Computed values

free-standing (100) slab of polar orthorhombic (Pca21) ZrO2 with 6 cation layers, polar axis c, 1×2 cell, bare, doped with 2 Sm for Zr and 1 O vacancy per 51 Å² cell, dopants in the second cation layer
functional: PBEsol on r2SCAN+rVV10 geometries
remark: the same calculation in r2SCAN+rVV10 missed its lab check; the doped film is only metastable with the dopants in the middle; includes a rearrangement of a face with the dopants in the middle
samarium segregation energy relative to the mid-slab position, negative values favorable: -0.160 eV per Sm